formula & symmetry & case & functional & remark & result & measured \\
\hline
LaCuO$_{2}$ (lanthanum copper oxide) & P6$_{3}$/mmc, hexagonal & - & PET-MAD-S 1.6+D3(BJ) (machine-learned potential) & - & softest optical mode frequency at q = 0 (negative if unstable) 29.89 cm^-1; average κ$_{L}$ at room temperature 11.77 W m-1 K-1; κ$_{lat}$ ⊥ c at room temperature 10.71 W m-1 K-1; c-axis lattice thermal conductivity at room temperature 13.89 W m-1 K-1; average lattice thermal conductivity of the isotopically pure crystal at room temperature 11.81 W m-1 K-1 & - \\
L10 PtV & - & (100)-plane biaxial strain: +3% & PET-OMat-S (machine-learned potential) & - & softest optical mode frequency at q = 0 (negative if unstable) 135.2 cm^-1 & - \\
CsRbAgSb & Ama2 & - & GGA-PBEsol & doubtful & mean clamped-ion dielectric constant 7.108; polarization-averaged long-wavelength refractive index 2.666 & - \\
stishovite (SiO2) & P42/mnm & - & GGA-PBEsol & - & softest optical mode frequency at q = 0 (negative if unstable) 215.9 cm^-1; mean clamped-ion dielectric constant 3.485; polarization-averaged long-wavelength refractive index 1.867; double refraction (n$_{e}$ − n$_{o}$) 0.047 & refractive index 1.799 (stishovite, at 589 nm, single value), size of the birefringence 0.027 (stishovite, at 589 nm, uniaxial positive); SiO2 (amorphous): electronic permittivity 2.13 (293 K, square of refractive index) \\